r²SCAN+U run on cubic SrLa3Mn4O12 (No. 229) finished: D_calc = 6.49 g/cc
DFT-r2SCAN run on orthorhombic CaHf2TiN4 (No. 74) finished: total magnetic moment per atom = 0.0 μB/atom
r²SCAN+rVV10 run on triclinic AuNbF10 (No. 2) finished: bulk modulus divided by modulus of rigidity = 1.98, longitudinal sound velocity = 2.28 km s⁻¹, sound velocity v_T (shear mode) = 1.25 km s⁻¹, v_m = 1.39 km s⁻¹, Debye temp. = 171 K, minimum phonon thermal conductivity = 0.45 W/m-K
DFT-r2SCAN run on Y6AsN2S2 (C2/m) finished: spectral width of the hyperbolic regime = 0.00 eV, interband ε_2 averaged over 800–2500 nm = 17
DFT-r2SCAN run on tetragonal Mg2CoH5 (No. 107) finished: CBM effective mass = 0.63 m0
DFT-HSE06 run on tetragonal Ba3SrTi4O12 (No. 107) finished: theoretical band gap = 3.3 eV
DFT-r2SCAN run on tetragonal Pr2MgGe2 (No. 127) finished: ratio of absorption cross-section to particle volume for a small sphere suspended in water at wavelengths of 400 to 700 nm = 11 μm²/μm³, ratio of absorption cross-section to particle volume for a small sphere suspended in water at wavelengths of 700 to 1350 nm = 4.2 μm²/μm³
DFT-r2SCAN run on monoclinic KYbP2O7 (No. 14) finished: pressure derivative of the band gap = 9.4 meV/GPa, theoretical volume deformation potential of the band gap a_V = -0.34 eV, theoretical V(∂E_g^dir/∂V) = -0.38 eV, fractional change in magnetic moment per fractional change in volume = 0.00, incompressibility K = 35.6 GPa